DFT results

Formula	Case	Theory	Remark	Result
NiSi(111) slab with one Ag atom substituted at the Si site 2.5 Å below its Ni/Si-terminated surface	axes b < a < c	BEEF-vdW on rescaled rev-vdW-DF2 geometries	the same calculation in rev-vdW-DF2 missed its lab check on pure metals	substitution energy (Ag taken from solid Ag, Si returned to solid Si) 1.84 eV; segregation energy (from the like site 4.9 Å deep, negative if this site is favored) 0.00 eV
Pt in place of one Cu atom 2.5 Å below the Cu(110) surface	-	RPBE on rescaled rev-vdW-DF2 geometries	the same calculation in rev-vdW-DF2 missed its lab check on pure metals; run without spin, though it may be magnetic	substitution energy (Pt taken from solid Pt, Cu returned to solid Cu) -0.47 eV; segregation energy (from the like site 3.7 Å deep, negative if this site is favored) 0.16 eV
Ti in place of one Si atom 4.4 Å below the Si-terminated C54-TiSi2(111) surface	axes a < b < c	RPBE on rescaled rev-vdW-DF2 geometries	the same calculation in rev-vdW-DF2 missed its lab check on pure metals; the clean surface is partly reconstructed	substitution energy (Ti taken from solid Ti, Si returned to solid Si) 0.78 eV
Ta in place of one Si atom 4.5 Å below the Si-terminated CoSi2(111) surface	-	r²SCAN+rVV10 on rescaled rev-vdW-DF2 geometries	the same calculation in rev-vdW-DF2 missed its lab check on pure metals; the thin clean slab is slightly more stable with its upper planes slid	substitution energy (Ta taken from solid Ta, Si returned to solid Si) 0.70 eV; segregation energy (from the like site 6.1 Å deep, negative if this site is favored) 0.03 eV